First-principles data

Task: estimate the DFT-PBEsol result for W2MoO9 in P-3m1 (+0.75% biaxial strain in the (0001) plane).
Answer: (0001) out-of-plane strain -0.871 %